Calculated properties

r2SCAN meta-GGA run on hexagonal VSi2 (P6_222, hexagonal), migration of the O interstitial, at the highest saddle for diffusion in three dimensions, O next to 2 Si and 1 V finished: shortest O-Si distance = 1.70 Å, shortest O-V distance = 1.86 Å, distance of O from the nearest ideal Si site = 1.43 Å, length of O's hop = 2.82 Å